DFT results

## thortveitite-type In2Si2O7
r2SCAN results
clamped-ion dielectric permittivity ε(∞): 3.22
wavenumber of the softest optical phonon: 110 cm⁻¹
maximum zone-center phonon frequency with LO-TO splitting: 1213 cm⁻¹

## Gd2W4O15 (space group P21/c)
HSE06, on the structure from r²SCAN+U+rVV10 results
clamped-ion dielectric permittivity ε(∞): 3.23

## Ca1 Nb2 O4 (space group Pbcm)
r²SCANh results
clamped-ion dielectric permittivity ε(∞): 7.68
minimum optical phonon frequency at q = 0: 49 cm⁻¹
maximum zone-center phonon frequency with LO-TO splitting: 732 cm⁻¹

## O4 Sn1 W1 (space group P213)
r2SCAN results
clamped-ion dielectric permittivity ε(∞): 4.01
wavenumber of the softest optical phonon: 49 cm⁻¹
maximum zone-center phonon frequency with LO-TO splitting: 973 cm⁻¹